Calculated properties

When ilmenite-type LiNbO3 in R-3 (+2.25% uniaxial strain along [1-100], other dimensions held) is calculated with QSGW, the calculated band gap is 6.90 eV. Measurements on unstrained LiNbO3 (trigonal, R3c) find a band gap of 4.2 eV (single crystal).

We ran PBEsol on tetragonal PdS and found that its calculated band gap is 0.00 eV. As measured, it has a band gap of 1.6 eV (approximate, n-type).